Computed values

ScO (space group P6_3/m, #176) | DFT (r2SCAN) | mean Bader charge (Sc): 1.53 e | mean Bader charge (O): -1.48 e
KPr(SO4)2 (space group P-1, #2) | DFT (r2SCAN) | mean Bader charge (K): 0.90 e | mean Bader charge (Pr): 2.40 e | mean Bader charge (S): 4.09 e | mean Bader charge (O): -1.43 e
Sc4HfAl3 (space group P4/mmm, #123) | DFT (r2SCAN) | mean Bader charge (Sc): 1.26 e | mean Bader charge (Hf): -0.99 e | mean Bader charge (Al): -1.35 e
Rb6SnF12 (space group R-3, #148) | DFT (r2SCAN) | mean Bader charge (Rb): 0.91 e | mean Bader charge (Sn): 2.82 e | mean Bader charge (F): -0.69 e
NbV3O8 (space group Cm, #8) | r²SCAN+U | mean Bader charge (Nb): 2.86 e | mean Bader charge (V): 2.13 e | mean Bader charge (O): -1.16 e
ScMg2Ag6 (space group C2/c, #15) | DFT (r2SCAN) | mean Bader charge (Sc): 1.57 e | mean Bader charge (Mg): 1.55 e | mean Bader charge (Ag): -0.78 e
Rb3InO3 (space group C2/m, #12) | DFT (r2SCAN) | mean Bader charge (Rb): 0.82 e | mean Bader charge (In): 1.65 e | mean Bader charge (O): -1.37 e
CrVSe5 (space group P2_1/m, #11) | r²SCAN+rVV10 | mean Bader charge (Cr): 1.21 e | mean Bader charge (V): 1.39 e | mean Bader charge (Se): -0.52 e
Li2AgSbSe4 (space group I-4, #82) | r²SCAN+rVV10 | mean Bader charge (Li): 0.88 e | mean Bader charge (Ag): 0.32 e | mean Bader charge (Sb): 1.24 e | mean Bader charge (Se): -0.83 e
ZnMn2(PO4)2 (space group C2/c, #15) | r²SCAN+U | mean Bader charge (Zn): 1.45 e | mean Bader charge (Mn): 1.58 e | mean Bader charge (P): 3.87 e | mean Bader charge (O): -1.54 e
SrW6S8 (space group R-3, #148) | DFT (r2SCAN) | mean Bader charge (Sr): 1.58 e | mean Bader charge (W): 1.08 e | mean Bader charge (S): -1.01 e
LaCuTeSe (space group P2_1/c, #14) | r²SCAN+rVV10 | mean Bader charge (La): 1.77 e | mean Bader charge (Cu): 0.21 e | mean Bader charge (Te): -0.84 e | mean Bader charge (Se): -1.14 e
Nb2RhCu (space group P4/mmm, #123) | DFT (r2SCAN) | mean Bader charge (Nb): 0.83 e | mean Bader charge (Rh): -1.13 e | mean Bader charge (Cu): -0.53 e
ScAuSb2 (space group Cm, #8) | DFT (r2SCAN) | mean Bader charge (Sc): 1.54 e | mean Bader charge (Au): -0.75 e | mean Bader charge (Sb): -0.40 e
CaSiN2 (space group Pbca, #61) | DFT (r2SCAN) | mean Bader charge (Ca): 1.49 e | mean Bader charge (Si): 3.16 e | mean Bader charge (N): -2.32 e
TiCuB (space group Cmcm, #63) | DFT (r2SCAN) | mean Bader charge (Ti): 1.49 e | mean Bader charge (Cu): -0.43 e | mean Bader charge (B): -1.06 e
K3Mn2I2Cl5 (space group I4/mmm, #139) | r²SCAN+U+rVV10 | mean Bader charge (K): 0.87 e | mean Bader charge (Mn): 1.42 e | mean Bader charge (I): -0.74 e | mean Bader charge (Cl): -0.79 e
ScHfPdPt (space group F-43m, #216) | DFT (r2SCAN) | mean Bader charge (Sc): 1.64 e | mean Bader charge (Hf): 1.73 e | mean Bader charge (Pd): -1.33 e | mean Bader charge (Pt): -2.04 e
TiNiRuGa (space group F-43m) | DFT (r2SCAN) | mean Bader charge (Ti): 1.42 e | mean Bader charge (Ni): -0.49 e | mean Bader charge (Ru): -1.13 e | mean Bader charge (Ga): 0.19 e
C11H13N5O4S (space group P-1, #2) | r²SCAN+rVV10 | mean Bader charge (C): 0.58 e | mean Bader charge (H): 0.17 e | mean Bader charge (O): -1.27 e | mean Bader charge (N): -1.29 e | mean Bader charge (S): 3.03 e
CeAg2Br8 (space group C2/m) | r²SCAN+rVV10 | mean Bader charge (Ag): 0.47 e | mean Bader charge (Ce): 2.02 e | mean Bader charge (Br): -0.37 e
Ni3Sb2Se2 (space group C2/m) | DFT (r2SCAN) | mean Bader charge (Ni): 0.11 e | mean Bader charge (Sb): 0.28 e | mean Bader charge (Se): -0.44 e
CsFeInH6 (space group P312) | DFT (r2SCAN) | mean Bader charge (Cs): 0.82 e | mean Bader charge (Fe): 0.43 e | mean Bader charge (In): 1.18 e | mean Bader charge (H): -0.41 e
Ca6Mg7 (space group R-3m, #166) | DFT (r2SCAN) | mean Bader charge (Ca): 0.99 e | mean Bader charge (Mg): -0.85 e
Mg3Pd12Pt (space group P4/mmm, #123) | DFT (r2SCAN) | mean Bader charge (Mg): 1.62 e | mean Bader charge (Pd): -0.39 e | mean Bader charge (Pt): -0.23 e
K8H3Br4Cl (space group R-3m, #166) | r²SCAN+rVV10 | mean Bader charge (K): 0.82 e | mean Bader charge (H): -0.79 e | mean Bader charge (Br): -0.83 e | mean Bader charge (Cl): -0.85 e
CeNiAsO (space group P4/nmm, #129) | DFT (r2SCAN) | mean Bader charge (Ce): 2.01 e | mean Bader charge (Ni): 0.01 e | mean Bader charge (As): -0.72 e | mean Bader charge (O): -1.30 e
Ba6As3O2 (space group I4/mmm, #139) | r²SCAN+rVV10 | mean Bader charge (Ba): 1.35 e | mean Bader charge (As): -1.73 e | mean Bader charge (O): -1.46 e
Y3Pd2Sn3 (space group P-62m) | DFT (r2SCAN) | mean Bader charge (Y): 1.66 e | mean Bader charge (Pd): -1.41 e | mean Bader charge (Sn): -0.72 e
MoNi15Al4 (space group P4/mmm) | DFT (r2SCAN) | mean Bader charge (Mo): 0.79 e | mean Bader charge (Ni): -0.59 e | mean Bader charge (Al): 2.02 e
CrU2Se6 (space group P2_1/c, #14) | DFT (r2SCAN) | mean Bader charge (Cr): 1.21 e | mean Bader charge (U): 1.99 e | mean Bader charge (Se): -0.87 e
omega-Fe | DFT (r2SCAN) | mean Bader charge (Fe): 0.00 e